HSE03 run on ZrBrCl (P21/m) finished: calculated lowest direct bandgap = 0.725 eV, direction-averaged hole mass mh (harmonic mean) = 0.910 m₀
HSE12s run on F6KP (R-3), (11-20) facet, film thickness 3.7 Å finished: calculated lowest direct bandgap = 10.11 eV
HSE06 hybrid DFT run on AsLi (P21/c) finished: calculated lowest direct bandgap = 1.159 eV
HSE06 hybrid DFT run on Br2ClTl3 (Immm), (001) facet, film thickness 13.7 Å finished: calculated lowest direct bandgap = 3.506 eV
DFT-LDA run on CsInBr3 (P-1), (010) surface, 22.5 Å film finished: calculated lowest direct bandgap = 2.588 eV
HSE06 hybrid DFT run on AlMg2NaS4 (I-42m) finished: calculated lowest direct bandgap = 4.536 eV
HSE06+D3 run on Al2Se5 (C2/m), sheet, 2 ML finished: calculated lowest direct bandgap = 2.476 eV
HISS run on ordered Sc0.2In0.6Ga0.2N (R3m), (11-20) facet, film thickness 5.2 Å finished: calculated lowest direct bandgap = 2.140 eV